1. Sr2Mg2SiGe (space group P4mm), neutral N interstitial (N_i), vs. pure elements, 24 atoms/cell: vdW-DF3-opt1 (remark: doubtful: it includes the strain energy of another functional's geometry) formation energy -0.75 eV
2. K3BiO4 (space group P-1), neutral O vacancy (site 1 of 4), 32-atom cell, from the pure elements: DFT-PBEsol formation energy 1.48 eV
3. Sn3GeSi2 (space group I-4m2), neutral Sn interstitial, 30-atom cell, from the pure elements: DFT-PBEsol formation energy 2.50 eV
4. ScCo2 (space group Fd-3m), neutral Sc-on-Co antisite, 24-atom cell, Sc-rich: DFT-HSE06 (remark: doubtful: it includes the strain energy of another functional's geometry) formation energy 0.55 eV
5. Ag2Ga2Se3Po (space group C2), neutral Po vacancy defect (Vac_Po), vs. pure elements, 32 atoms/cell: DFT (LDA) (remark: doubtful: it includes the strain energy of another functional's geometry) formation energy 1.28 eV
6. Ca4Au5Si3 (space group Cm), neutral Ca vacancy defect (Vac_Ca) (next to 7 Au, 4 Ca and 5 Si), vs. pure elements, 36 atoms/cell: SevenNet-l3i5 (machine-learned potential) formation energy 2.47 eV
7. MgTl2SiTe4 (space group I-42m), neutral Te vacancy defect (Vac_Te), vs. pure elements, 32 atoms/cell: AM05 (remark: doubtful: it includes the strain energy of another functional's geometry) formation energy 1.75 eV
8. BaPtZn (space group P63/mmc), neutral Ba vacancy (site 2 of 2), 36-atom cell, from the pure elements: DFT-HSE06 (remark: doubtful: it includes the strain energy of another functional's geometry) formation energy 2.53 eV
9. Mo4NiCuAl10 (space group Pmmm), neutral Mo-on-Al antisite (Mo_Al) (next to 8 Al and 4 Mo), vs. pure elements, 32 atoms/cell: optPBE-vdW (remark: doubtful: it includes the strain energy of another functional's geometry) formation energy 1.26 eV
10. Ga2NP (space group Cm), neutral N vacancy defect (Vac_N) (site 2 of 3), vs. pure elements, 24 atoms/cell: MACE-MPA-0 (machine-learned potential) formation energy 1.65 eV
11. Ga6AsSb5 (space group R3), neutral Ga vacancy (site 2 of 4), 24-atom cell, from the pure elements: N12 (remark: doubtful: it includes the strain energy of another functional's geometry) formation energy 1.93 eV
12. ScVO3 (space group Pnma), neutral F interstitial, 40-atom cell, from the pure elements: DFT-PBEsol formation energy -1.48 eV
13. MgPbSn2Te4 (space group P2/m), neutral Te vacancy defect (Vac_Te) (next to 1 Mg, 2 Pb and 3 Sn), vs. pure elements, 32 atoms/cell: DFT (LDA) (remark: doubtful: it includes the strain energy of another functional's geometry) formation energy 2.43 eV
14. Mn2CoAl3 (space group P4/mmm), neutral Co-on-Mn antisite (Co_Mn), vs. pure elements, 24 atoms/cell: DFT-r2SCAN formation energy 0.12 eV
15. InN (indium nitride) (space group I4/mmm), neutral In vacancy defect (Vac_In), (001) biaxial strain ε = -2.4%, 32-atom cell, In-rich limit: LAK (remark: doubtful: it includes the strain energy of another functional's geometry) formation energy 4.08 eV
16. Hf3S2Se3Te (space group Cm), neutral Te-on-Se antisite (Te_Se) (site 1 of 3), vs. pure elements, 27 atoms/cell: MACE-MPA-0+D3(BJ) (machine-learned potential) formation energy 0.89 eV